r2SCAN run on Ta-Ni-Rh compound TaNi8Rh6 [P-1] finished: Ta spin moment magnitude (with SOC) = 0.17 Bohr magnetons, Rh spin moment magnitude (with SOC) = 0.55 Bohr magnetons, total spin moment M_spin with spin–orbit coupling (SOC) = 8.64 μB per formula unit
r²SCAN+U run on V2O3F [Amm2] finished: electron DOS effective mass = 8.1 m_e, 300 K effective density of conduction-band states NC = 5.7e+20 per cm³, separation between the lowest conduction band and the next one of the same spin = 0.09 eV, separation between the spin-up and spin-down conduction band minima = 1.11 eV, valence-band hole effective mass = 2.8 m_e, hole density-of-states effective mass = 1.8 m_e
r2SCAN run on SrCaAuAl [Amm2] (remark: metallic, and in good metals electrons carry most of the heat) finished: electronic thermal conductivity from the Wiedemann–Franz law at 300 K = 21 W/m·K, Pugh's ratio B/G = 2.87, compressional wave velocity = 3.17 km s⁻¹, transverse elastic wave velocity vt = 1.54 km s⁻¹, Debye-averaged speed of sound = 1.74 km s⁻¹, θD = 168 K, minimum phonon thermal conductivity = 0.37 W/m·K
r2SCAN run on Rh-Zn compound Rh2Zn [C2/m] finished: DOS at EF = 0.90 per eV per atom
r2SCAN run on Sc-Zn-In compound Sc3ZnIn2 [P4/mmm] finished: 3d-projected local density of states at the Fermi level per eV per scandium atom = 0.75, 3d-projected local density of states at the Fermi level per eV per zinc atom = 0.010, 5s-projected local density of states at the Fermi level per eV per indium atom = 0.020, 5p-projected local density of states at the Fermi level per eV per indium atom = 0.14
r²SCAN+rVV10 run on Hg(ClO4)2·6H2O [P-3m1] finished: distance between the nearest hydrogen and oxygen atoms = 0.97 Å, distance between the nearest chlorine and oxygen atoms = 1.45 Å, distance between the nearest mercury and oxygen atoms = 2.35 Å
r2SCAN run on Zr-Ni compound Zr2Ni7 [C2/m] finished: magnetic moment = 0.0 μB/atom
r2SCAN run on Sr-Pd-Sn compound Sr2Pd4Sn3 [Cmce] finished: volume = 22 Å^3/atom